Simulation summary

| Compound | Symmetry | Case | Functional | Remark | Electron affinity χ [eV] | observed |
|---|---|---|---|---|---|---|
| (100)-oriented ordered Si0.5Ge0.5C surface | P-4m2 | 11.0 Å film, hydrogen-capped | DFT-PBEsol | - | 2.94 | - |
| CuCl | P42/ncm | two-dimensional structure, 3 layers | DFT (LDA) | - | 3.93 | - |
| SiS2 | P42/nmc | two-dimensional structure, 3 layers | DFT (LDA) | - | 4.32 | - |
| Sn2GeSe6 | P-31m | two-dimensional structure, 1 layer | HSE06@PBE | - | 5.21 | - |
| HfOS | P213 | (001) surface, 8.5 Å film | PW91 | - | 2.95 | - |
| (110)-oriented ZnTe surface | - | 19.3 Å film | HSE06@PBE | - | 3.15 | ZnTe (zincblende, F-43m): electron affinity 3.53 eV |
| (11-20)-oriented CaAl2Si2 surface | P-3m1 | 4.2 Å film | RPBE | - | 3.56 | - |
| PbGe3Se4 | - | two-dimensional structure | HSE06@PBE | doubtful | 3.46 | - |
| diaspore (HAlO2) | - | (110)-oriented surface, 6.9 Å film | PBE+D4 | - | 2.76 | - |
| SiO2 | - | (001) film, about 7 Å thick | PBE+D3 | - | 4.47 | - |
| Ge3Sn | P-3m1 | (10-10) surface, 14.4 Å film, hydrogen-capped | DFT (r2SCAN) | - | 3.97 | - |
| 3R-WS2 | R3m | sheet, 4 layers | DFT (r2SCAN) | doubtful | 3.94 | - |